Task: estimate the GAM result for BaAu4ZnIn intermetallic (I-4m2, tetragonal).
Answer: formation energy from the elements -0.26 eV/atom

Task: estimate the r2SCAN result for Sc5InYN7 (scandium indium yttrium nitride) (R3m, rhombohedral).
Answer: formation energy from the elements -1.80 eV/atom